Simulation summary

Q: What does LDA give for Bi3In5 (space group I4/mcm) (-2% uniaxial deformation along [110]) (remark: doubtful)?
A: The strain energy per atom is 1.874 meV per atom.

Q: What does LAK give for Ag2O2Pd (space group Immm) (shear strain of +1.5% between the [010] and [001] directions)?
A: The strain energy per atom is 0.105 meV per atom and the tangential stress is 0.171 GPa.

Task: estimate the MACE-MPA-0 (machine-learned potential) result for ordered In0.5Ga0.5P0.75As0.25 (space group R3m) (-3% uniaxial deformation along [0001]).
Answer: strain energy per atom 7.395 meV per atom and tension-positive uniaxial stress -3.185 GPa

Q: What does PBE give for B3Al2Sb5 (space group I-4m2) (+1% biaxial strain in the (001) plane)?
A: The strain energy per atom is 1.807 meV per atom and the average of the two in-plane principal stresses (tension taken as positive) is 1.260 GPa.

Task: estimate the r2SCAN result for ordered Ba0.5Ca0.5TiO3 (space group Pmm2) (+4.5% uniaxial deformation along [010]).
Answer: strain energy per atom 16.22 meV per atom and tension-positive uniaxial stress 9.326 GPa

Q: What does LDA give for ordered HgSe0.5Te0.5 (space group P3m1) (-2.4% uniaxial deformation along [11-20])?
A: The strain energy per atom is 2.159 meV per atom and the tension-positive uniaxial stress is -0.956 GPa.

Task: estimate the PBE+D3(BJ) result for W4SSe7 (space group P3m1) (+2.4% uniaxial strain along [1-100]).
Answer: strain energy per atom 6.492 meV per atom and tension-positive uniaxial stress 4.421 GPa

Q: What does PBE give for Zn8S7Se (space group Pm) (+3% uniaxial strain along [010], other dimensions held)?
A: The strain energy per atom is 5.732 meV per atom and the tension-positive uniaxial stress is 3.146 GPa.

Task: estimate the MACE-MPA-0 (machine-learned potential) result for Ba2O6TaTi (space group P4/mmm) (-1% (001) biaxial strain).
Answer: strain energy per atom 2.762 meV per atom and average of the two in-plane principal stresses (tension taken as positive) -3.257 GPa

Task: estimate the MACE-MPA-0 (machine-learned potential) result for Rb3NbO8 (space group I-42m) (-1% biaxial strain in the (100) plane).
Answer: strain energy per atom 0.786 meV per atom and average of the two in-plane principal stresses (tension taken as positive) -0.727 GPa

Task: estimate the SevenNet-l3i5 (machine-learned potential) result for ordered W0.5Mo0.5N (space group Imm2) (-0.5% uniaxial deformation along [100]).
Answer: strain energy per atom 0.295 meV per atom and tension-positive uniaxial stress -1.823 GPa

Task: estimate the PW91 result for Al3AsP2 (space group P3m1) (-2.4% (0001) biaxial strain).
Answer: strain energy per atom 14.17 meV per atom and average of the two in-plane principal stresses (tension taken as positive) -4.496 GPa

Task: estimate the SevenNet-l3i5 (machine-learned potential) result for GeSn3Si2N8 (space group C2) (-0.75% biaxial strain in the (001) plane).
Answer: strain energy per atom 1.276 meV per atom and average of the two in-plane principal stresses (tension taken as positive) -2.154 GPa

Q: What does MACE-MPA-0+D3(BJ) (machine-learned potential) give for ordered W0.5Mo0.5Se2 (space group Pmma) (-2% (100) biaxial strain)?
A: The strain energy per atom is 11.51 meV per atom and the average of the two in-plane principal stresses (tension taken as positive) is -4.484 GPa.

Task: estimate the PET-MAD-S 1.6+D3(BJ) (machine-learned potential) result for HfN8Si5 (space group Pm) (biaxially strained by +3.6% in the (001) plane, cell otherwise fixed).
Answer: strain energy per atom 41.21 meV per atom and average of the two in-plane principal stresses (tension taken as positive) 15.35 GPa

Q: What does PBEsol give for ferroelectric orthorhombic hafnium dioxide (+0.75% (001) biaxial strain)?
A: The strain energy per atom is 1.738 meV per atom and the average of the two in-plane principal stresses (tension taken as positive) is 3.550 GPa.

Task: estimate the MACE-MPA-0 (machine-learned potential) result for Al2C4Ta3Ti3 (space group P-3m1) (-1.2% (0001) biaxial strain).
Answer: strain energy per atom 5.161 meV per atom and average of the two in-plane principal stresses (tension taken as positive) -5.454 GPa

Task: estimate the CHGNet 0.3.0+D3(BJ) (machine-learned potential) result for AlN3Sc2 (space group Immm) (-1.5% (001) biaxial strain).
Answer: strain energy per atom 4.948 meV per atom and average of the two in-plane principal stresses (tension taken as positive) -5.538 GPa

Q: What does LDA give for a 2D slab of MgO3Sn2 (ε = +4% along the shortest lattice translation, zero transverse strain)?
A: The strain energy per atom is 13.96 meV per atom and the σ_2D (uniaxial, tensile positive) is 3.158 N/m.

Q: What does rigid-ion Morse (force field) give for ordered BaZr0.5Ti0.5O3 (space group P4/mmm) (biaxially strained by +2% in the (110) plane, cell otherwise fixed)?
A: The strain energy per atom is 13.35 meV per atom and the average of the two in-plane principal stresses (tension taken as positive) is 7.340 GPa.

Task: estimate the PET-MAD-S 1.6 (machine-learned potential) result for GaIn2SeTe2 (space group Immm) (-1.5% uniaxial deformation along [010]).
Answer: strain energy per atom 1.597 meV per atom and tension-positive uniaxial stress -1.259 GPa

Task: estimate the PET-OMAD-S (machine-learned potential) result for GeSiW (space group Pm) (-1% (001) biaxial strain).
Answer: strain energy per atom 4.368 meV per atom and average of the two in-plane principal stresses (tension taken as positive) -4.992 GPa

Task: estimate the vdW-DF2 result for rutile titania (+3% (110) biaxial strain).
Answer: strain energy per atom 30.41 meV per atom and average of the two in-plane principal stresses (tension taken as positive) 13.64 GPa

Q: What does PET-MAD-S 1.6 (machine-learned potential) give for thortveitite-type indium digermanate (space group C2/m) (+3.6% (010) biaxial strain)?
A: The strain energy per atom is 21.78 meV per atom and the average of the two in-plane principal stresses (tension taken as positive) is 7.498 GPa.

Q: What does rigid-ion Morse (force field) give for SnSi3O8 (space group C2/m) (-1% uniaxial strain along [010])?
A: The strain energy per atom is 1.036 meV per atom and the tension-positive uniaxial stress is -3.690 GPa.

Task: estimate the r2SCAN+D3(BJ) result for BrKO3 (space group R3m) (+2.4% uniaxial deformation along [1-100]).
Answer: strain energy per atom 1.166 meV per atom and tension-positive uniaxial stress 0.922 GPa

Task: estimate the PBE result for cubic BZO (space group Pm-3m) (+1.5% uniaxial deformation along [001]).
Answer: strain energy per atom 2.474 meV per atom and tension-positive uniaxial stress 3.584 GPa

Task: estimate the PET-OMAD-S (machine-learned potential) result for MoN6W5 (space group P3m1) (shear strain of +2.25% between the [0001] and [1-100] directions).
Answer: strain energy per atom 1.251 meV per atom and tangential stress 1.627 GPa

Task: estimate the PBEsol result for a 2D slab of ordered Sb2S1.5Se0.5Te (uniaxial ΔL/L_0 = -2.4% along the in-plane direction orthogonal to a shortest lattice vector).
Answer: strain energy per atom 3.135 meV per atom and σ_2D (uniaxial, tensile positive) -1.484 N/m

Task: estimate the Stillinger-Weber (force field) result for ordered Hg0.5Zn0.5Se0.25S0.25Te0.5 (space group P3m1) (+3% strain along [0001], no Poisson relaxation).
Answer: strain energy per atom 7.273 meV per atom and tension-positive uniaxial stress 2.793 GPa

Q: What does LDA give for vanadium(IV) sulfide (space group P-3m1) (+2.4% (0001) biaxial strain) (remark: doubtful: it includes the strain energy of another functional's geometry)?
A: The strain energy per atom is 23.89 meV per atom.

Q: What does PET-OMAD-S (machine-learned potential) give for a 2D slab of niobium disulphide (uniaxial ΔL/L_0 = +1.5% along the in-plane direction orthogonal to a shortest lattice vector)?
A: The strain energy per atom is 1.757 meV per atom and the σ_2D (uniaxial, tensile positive) is 1.108 N/m.